{"compound": "β-Ga2O3", "system": "magnesium atom occupying a gallium lattice site, charge +1, spin 1, on the Ga site with 6 O at a mean 2.00 Å, about C1 symmetry, nucleus: O with 2 Ga at 1.92 to 2.09 Å and 1 Mg at 2.15 Å, with the most spin", "method": "DD-PBE0 on HSE06 geometries", "isotropic part of the ¹⁷O hyperfine tensor [MHz]": -26.6, "¹⁷O anisotropic HFCC A_aniso (A∥ = A_iso + 2A_aniso) [MHz]": -65.6, "quadrupolar coupling constant χ of oxygen-17 [MHz]": -14.5, "Voronoi atomic spin population ρ [electrons]": 0.894}
{"compound": "bare Ru(0001)", "system": "reaction Ru(dmbd)(CO)3 → Ru(dmbd)(CO)2* + CO* (Ru(dmbd)(CO)3 = tricarbonyl(2,3-dimethylbutadiene)ruthenium) at a full inhibitor layer of trimethoxy(propyl)silane (bound by Si(nPr)(OMe)3 → SiC6H15O3* + ½ H2; 1.9 per nm²), 1.57 nm² cell", "method": "r2SCAN+rVV10", "remark": "not checked against measurements; the inhibitors move aside, over an unknown barrier", "E(adsorbed products) − E(separated reactants) [eV]": -1.62}
{"compound": "α-quartz SiO2(0001) with a geminal silanol density of 9.7 × 10^14 OH/cm²", "system": "etch step (*O)2SiF2 + HF(g) + H2O(g) → (*O)SiF3 + *OH + H2O(g) (HF breaking the Si-O back bond, with H2O as the proton's relay), 1.44 nm² surface cell", "method": "RPBE//r2SCAN+rVV10", "remark": "not checked against measurements", "coadsorption energy of the two molecules before reaction (negative = bound) [eV]": -0.86, "reaction energy at infinite separation of both reactants and products [eV]": 0.39, "reaction energy ΔE = E(separated products) − E(separated reactants), best site found [eV]": 0.11, "ΔE_rxn (separated reactants → adsorbed products, before desorption) [eV]": 0.26}
{"compound": "a-InGaZnO4 (low density, 5.53 g/cc)", "system": "In atom (bonded to 5 O and 1 H; to 5 O without the defect; 2.07 Å from the defect) at an O vacancy holding one H (charge +1; as H on metal; the missing O was bonded to 3 In and 1 Ga; nearest metals Ga at 1.9 Å, In at 2.2 Å, In at 2.4 Å, In at 2.6 Å and Zn at 3.3 Å)", "method": "r2SCAN meta-GGA", "remark": "such values missed their lab check, which had only other elements; a learned potential made the glass; includes a lasting rearrangement of the glass; the sign means little, as η is near 1", "indium-115 quadrupolar coupling C_Q [MHz]": -247, "electric field gradient asymmetry parameter": 0.99}
{"compound": "NiAl", "space_group": "Pm-3m", "system": "N migration by the interstitial mechanism, at the highest saddle for diffusion in three dimensions, N next to 2 Al and 2 Ni", "method": "r2SCAN meta-GGA", "closest N-Al contact [Å]": 1.81, "closest N-Ni contact [Å]": 1.87, "N offset from the nearest ideal Al position [Å]": 1.59, "N jump distance [Å]": 1.43}
{"compound": "TiCl4 adsorbed on bare monoclinic HfO2(001)", "system": "coverage 0.95 per nm², intact", "method": "RPBE-D3//r2SCAN+rVV10", "remark": "not checked against measurements; the surface is metastable, as it has a lower form; at best metastable, as a reacted form is lower in r2SCAN+rVV10", "E_ads (negative for stable adsorption) [eV]": -2.03}
{"compound": "CO(ad) → C(ad) + O(ad) on Rh(111) (CO precoverage: 9.9 nm⁻²)", "system": "surface cell area 1.01 nm²", "method": "harmonic transition-state theory on r2SCAN+rVV10//rev-vdW-DF2", "remark": "the same calculation in rev-vdW-DF2 missed its lab check on clean surfaces' barriers; the slab's lower magnetic state isn't used", "log10 of the forward rate constant in s⁻¹ at 200 °C": -23.9, "log10 of the forward rate constant in s⁻¹ at 300 °C": -17.5, "log10 of the forward rate constant in s⁻¹ at 400 °C": -13.0, "log10 kb (s⁻¹ per site, unit coverages) at 300 °C": -3.4, "base-10 logarithm of the reaction probability per incident gas molecule at 300 °C, if not blocked by the layer": -18.9}
{"compound": "gaseous MoO2Br", "system": "name: bromodioxomolybdenum", "method": "ωB97M-V//ωB97X-D3(BJ)", "remark": "a ground state's spin is unsure", "Mo(4d) character of the attached electron's orbital at the anion's equilibrium geometry [%]": 64, "O(2p) character of the attached electron's orbital at the anion's equilibrium geometry [%]": 20, "Br(4p) character of the attached electron's orbital at the anion's equilibrium geometry [%]": 10, "contribution from outside the free atoms' occupied shells to the extra electron's orbital in the optimised anion [%]": 6, "rms radius of the anion orbital holding the extra electron after geometry relaxation [Å]": 1.6}
{"compound": "a-Al2O3-coated a-InGaZn4O7", "system": "O vacancy with added 2 H (charge +4; 0.3 Å into the amorphous InGaZn4O7 from the interface; nearest its centre are O at 0.6 Å, H at 1.5 Å and Zn at 1.8 Å) in a stack", "method": "PBEsol on HSE06 geometries", "remark": "atoms' shifts narrowly missed their lab check; one small model of the interface; includes a wider rearrangement of the stack; atoms move off their sites; the passivant doesn't stay bonded at the defect", "defect-induced O 1s BE shift in the initial-state approximation (one atom, 0.6 Å from the defect center) [eV]": 2.42, "defect-induced Zn 2p BE shift in the initial-state approximation (one atom, 1.8 Å from the defect center) [eV]": 1.38, "defect-induced Al 2p BE shift in the initial-state approximation (one atom, 2.1 Å from the defect center) [eV]": 1.42, "defect-induced O 1s BE shift in the initial-state approximation (one atom, 2.4 Å from the defect center) [eV]": 1.07, "defect-induced O 1s BE shift in the initial-state approximation (one atom, 3.1 Å from the defect center) [eV]": 1.27, "defect-induced In 3d BE shift in the initial-state approximation (one atom, 3.2 Å from the defect center) [eV]": 0.85}
{"compound": "wurtzite AlN with Hf on 6.25% of the cation sites and compensating vacancies on 2.08% of the cation sites", "system": "(0001) film at -3% biaxial strain, one quasi-random Al44Hf3N48 cell", "method": "r2SCAN+rVV10", "effective coordination number around Al": 4.0, "average bond length lav of Al [Å]": 1.865, "effective coordination number around Hf": 4.1, "average bond length lav of Hf [Å]": 2.024, "effective coordination number around N": 3.9, "average bond length lav of N [Å]": 1.871}
{"compound": "substitutional Sn on the Ti site in amorphous TiSi", "system": "avg. over sites", "method": "r2SCAN meta-GGA", "remark": "not checked against measurements; a learned potential made the glass", "E_f of the substitutional defect relative to bulk Sn and bulk Ti [eV]": 1.98}
{"compound": "polar orthorhombic (Pca21) ZrO2", "system": "(111) film at -3% biaxial strain, uniform polarization reversal with oxygen crossing the cation planes, through Pbcm", "method": "r2SCAN+rVV10", "remark": "this method missed its lab check; real films switch at far lower fields", "Ec,int from the path's maximum slope, forward direction [MV/cm]": 11.5, "intrinsic Ec from the steepest slope of the path (backward) [MV/cm]": 11.5}